[r2SCAN on HSE06 geometries] monoclinic HfO2 (P21/c), Si on Hf's site, charge +1, spin 1/2, about C1 symmetry, nucleus: O with 3 Hf at 2.07 to 2.19 Å and 1 O at 2.19 Å, with the most spin: ¹⁷O quadrupole coupling constant = -6.83 MHz, Voronoi spin population of the atom = 0.478 electrons
[r2SCAN on HSE06 geometries] α-quartz silicon(IV) oxide (P3221), pair made of substitutional C on the O site and substitutional P on the Si site, charge +1, spin 1, about C1 symmetry, nucleus: O with 1 P at 1.53 Å and 1 Si at 1.68 Å, 2.66 Å from the atom with the most spin: ¹⁷O quadrupole coupling constant = -6.96 MHz, Voronoi spin population of the atom = 0.058 electrons